Computed values

MACE-MPA-0 (machine-learned potential) gives NbO2 [I41/a] (+1.5% biaxial strain in the (001) plane, other dimensions held) an E$_{strained}$ − E$_{unstrained}$ of 6.812 meV per atom and a half-trace of the in-plane stress tensor (compression negative) of 5.731 GPa.

DFT-LDA predicts that an atomically thin sheet of MoTe$_{2}$ (strained +0.5% along both in-plane axes) has an E$_{strained}$ − E$_{unstrained}$ of 0.592 meV per atom and a mean in-plane 2D stress (positive = tensile) of 0.566 N/m.

DFT (PBEsol) gives trigonal PbGe$_{2}$Se$_{3}$ [#164] (+1.6% isotropic strain within the (0001) plane) an E$_{strained}$ − E$_{unstrained}$ of 3.372 meV per atom and a half-trace of the in-plane stress tensor (compression negative) of 1.462 GPa.

PBE+D3 gives cubic ordered In$_{0.75}$Ga$_{0.25}$As [#215] (+1.6% uniaxial deformation along [111]) an E$_{strained}$ − E$_{unstrained}$ of 1.716 meV per atom and a uniaxial normal stress (compression negative) of 1.420 GPa.

DFT (PBE) gives tetragonal ordered Sn$_{0.2}$Si$_{0.8}$C [#119] ((100) plane strained biaxially by +1.5%, remaining dimensions unchanged) an E$_{strained}$ − E$_{unstrained}$ of 7.724 meV per atom and a half-trace of the in-plane stress tensor (compression negative) of 7.042 GPa.

GFN1-xTB (tight binding) gives 2H-WSe$_{2}$ [#194] (+2% isotropic strain within the (0001) plane) an E$_{strained}$ − E$_{unstrained}$ of 9.195 meV per atom and a half-trace of the in-plane stress tensor (compression negative) of 3.765 GPa.

PET-OMat-S (machine-learned potential) predicts that tetragonal CSi$_{5}$ [#119] (shear strain of +0.75% between the [100] and [001] directions) has an E$_{strained}$ − E$_{unstrained}$ of 0.273 meV per atom and a shearing stress of 0.657 GPa.

DFT-LDA gives orthorhombic AlGaAsSb [#25] (-3% isotropic strain within the (001) plane) an E$_{strained}$ − E$_{unstrained}$ of 15.45 meV per atom and a half-trace of the in-plane stress tensor (compression negative) of -3.419 GPa.

DFT (PBE) predicts that rhombohedral Al$_{5}$In$_{2}$As$_{5}$Sb$_{2}$ [#160] ((0001) plane strained biaxially by +2%, remaining dimensions unchanged) has an E$_{strained}$ − E$_{unstrained}$ of 8.636 meV per atom and a half-trace of the in-plane stress tensor (compression negative) of 2.458 GPa.

PET-OMat-S (machine-learned potential) predicts that hcp Li [#194] (shear strain of +3.6% between the [11$\bar{2}$0] and [1$\bar{1}$00] directions) has an E$_{strained}$ − E$_{unstrained}$ of 0.082 meV per atom and a shearing stress of 0.044 GPa.

PET-OMat-S (machine-learned potential) predicts that trigonal MoTa$_{5}$C$_{3}$N$_{3}$ [#156] (-1% uniaxial deformation along [11$\bar{2}$0]) has an E$_{strained}$ − E$_{unstrained}$ of 1.456 meV per atom and a uniaxial normal stress (compression negative) of -4.463 GPa.

r2SCAN meta-GGA gives CoPdSi4 [R-3m] (-1% uniaxial strain along [0001]) an E$_{strained}$ − E$_{unstrained}$ of 0.503 meV per atom and a uniaxial normal stress (compression negative) of -1.149 GPa.

GFN1-xTB (tight binding) gives monoclinic Ni$_{3}$PdSi$_{4}$ [#6] (+1.5% isotropic strain within the (001) plane) (remark: doubtful: it relaxed to a cell whose proportions differ from the given one's by over 8%) an E$_{strained}$ − E$_{unstrained}$ of 2.118 meV per atom and a half-trace of the in-plane stress tensor (compression negative) of 1.752 GPa.

SevenNet-0+D3(BJ) (machine-learned potential) predicts that monoclinic ordered Sb$_{2}$S$_{1.5}$Te$_{1.5}$ [#12] ([001] axis strained by +2.4%, remaining dimensions unchanged) has an E$_{strained}$ − E$_{unstrained}$ of 2.266 meV per atom and a uniaxial normal stress (compression negative) of 1.060 GPa.

PBE+SOC gives GaAlO3 [R32] (-1.2% biaxial strain in the (10-10) plane) an E$_{strained}$ − E$_{unstrained}$ of 3.406 meV per atom and a half-trace of the in-plane stress tensor (compression negative) of -4.939 GPa.

MACE-MPA-0 (machine-learned potential) predicts that monoclinic Sn$_{2}$Mn$_{3}$V$_{3}$ [#6] (+1% uniaxial deformation along [010]) has an E$_{strained}$ − E$_{unstrained}$ of 0.694 meV per atom and a uniaxial normal stress (compression negative) of 1.476 GPa.